{"compound": "gaseous Ni(dmamp)", "system": "name: (1-dimethylamino-2-methyl-2-propoxo)nickel", "method": "binary-encounter-Bethe (BEB) theory on Hartree-Fock orbitals with an ωB97M-V threshold", "remark": "not checked against measurements; Hartree-Fock's electronic state may differ from DFT's", "peak total electron-impact ionization cross section [Å²]": 20.7, "electron energy at the peak of the ionization cross section [eV]": 84}